Formula; System; Method; Remark; Result
the reaction CHC* → CH* + C* on Al-terminated Ni2Al3(10-11); -; harmonic transition-state theory on r2SCAN+rVV10//rev-vdW-DF2; the same calculation in rev-vdW-DF2 missed its lab check on barriers; "base-10 logarithm of the forward reaction rate constant in s⁻¹ at 200 °C -1.5; base-10 logarithm of the forward reaction rate constant in s⁻¹ at 300 °C 1.1; base-10 logarithm of the forward reaction rate constant in s⁻¹ at 400 °C 2.8; log10 kb (s⁻¹ per site, unit coverages) at 300 °C -15.3"
Si0.5Ge0.5(100) surface with every dimer capped by OH at Si and H at Ge, on alternating sides of the row; reaction O-H* + InMe3 → O-InMe2* + CH4 (first ligand exchange), 1.22 nm² cell; HSE06-D3(BJ)//r2SCAN+rVV10; "r2SCAN+rVV10 missed its lab check on barriers; one random arrangement of the alloy"; "transition-state energy relative to the adsorbed state 0.81 eV; transition-state energy relative to the separated reactants -0.26 eV; reverse barrier from the adsorbed products 1.39 eV"
ML WS2; one impact of a neutral 25 eV H atom, incident along the normal, on a line that passes 0.49 Å from S at the top and 1.42 Å from W 1.6 Å below the top, slab at 0 K, depths below the host's highest atom, negative above it; r2SCAN molecular dynamics; "the pseudopotentials make the closest collision's repulsion too low; one trajectory, not a mean"; "lattice kinetic energy of the slab at time 6.1 fs 1.10 eV; lattice kinetic energy of the slab at time 7.4 fs 1.77 eV; lattice kinetic energy of the slab at time 12.5 fs 6.82 eV; lattice kinetic energy of the slab at time 19.3 fs 6.79 eV; lattice kinetic energy of the slab at time 26.6 fs 4.50 eV; lattice kinetic energy of the slab at time 32.6 fs 3.36 eV"
gas-phase oxidative addition of CH3CH2I to Mo(C6H6)(CO)2 to form Mo(C2H5)(C6H6)I(CO)2; -; PW6B95-D3(BJ)//ωB97X-D3(BJ); "the same calculation in ωB97M-V missed its lab check on transition metals' reaction enthalpies; the path may end in a higher isomer of the product"; ΔHr(T = 298 K) -142.6 kJ/mol